- Mg substituting for Cu at the Σ5 (310)[001] symmetric tilt grain boundary in θ-CuAl2, GB solute coverage = 1.1 atoms nm⁻²: DFT (r2SCAN) (remark: may include another fault beside the boundary) minimum Mg-Cu distance 2.42 Å, minimum Mg-Al distance 2.72 Å, net Bader charge of the Mg solute atom 1.53 e, expansion normal to the boundary relative to the clean boundary 0.08 Å